First-principles data

When titanium palladium silicide (Ti2PdSi2) [Immm] is calculated with HSE06, the Θ_D (elastic) is 539.7 K.
We ran MS0 on HgCd4SeTe4 [I-4] (remark: doubtful: it includes the strain energy of another functional's geometry) and found that its E_f is -0.4 eV atom⁻¹.
We ran HSEsol on Mg3Ca [Pm-3m] and found that its average volume per atom is 27 Å3/atom.
We ran LDA on 3R-molybdenum(IV) sulfide [R3m] ([1-100], [0001] shear strain component = +2.4%) and found that its strain energy E_s is 0.753 meV/atom and its τ_shear is 0.609 GPa.
We ran r2SCAN on zinc telluride [P6422] (+2.4% isotropic strain within the (11-20) plane) and found that its calculated smallest valence-to-conduction band gap at the same k-point is 0.962 eV. When unstrained ZnTe (sphalerite, F-43m) is measured, the band gap is 2.25 eV (at Γ).
We ran PBEsol on barium lead oxide (BaPb2O3) [Imma] and found that its E_f is -1.6 eV atom⁻¹.
We ran r2SCAN on the Zr-V-Al compound ZrVAl2 [I4/mmm] (with the lattice vectors of TiVAl2) and found that its DOS within ~0.2 eV of E_F is 0.518 states/eV per atom, its Fermi velocity averaged over the Fermi surface is 4.520 10⁵ m/s, its orientationally averaged unscreened plasma frequency is 4.822 eV, its unscreened plasma energy in the basal plane is 4.767 eV, its Drude plasma energy ħω_p along the c axis is 4.931 eV and its orientation-averaged ρλ product is 11.60 10⁻¹⁶ Ω m².
We ran PBEsol on the Co-Pd-Pt compound Co4PdPt3 [I4/mmm] and found that its compression modulus is 241 GPa.